First-principles data

At the DFT (LDA) level, AlGaZnO$_{4}$ (aluminum gallium zinc oxide) in #160 shows a calculated band gap of 2.09 eV.
According to DFT (r2SCAN), wurtzite CdSe (-1% isotropic strain within the (10-10) plane) has an energy relative to the unstrained cell of 1.445 meV/atom and a mean in-plane stress, positive in tension of -0.684 GPa.
At the DFT-PBEsol level, IO$_{4}$Y$_{3}$ in #123 shows a hole mass (harmonic mean over directions) of 1.139 m_e, a shear modulus (Hill average) of 28.29 GPa, a Young's modulus (Hill average) of 74.51 GPa, an elastic constant C11 of 188.8 GPa and an elastic constant C12 of 66.68 GPa.
At the PET-OMat-S (machine-learned potential) level, the Ti-Mo compound TiMo$_{3}$ in #71 shows a highest zone-centre vibration of the computed cell of 280.9 cm⁻¹.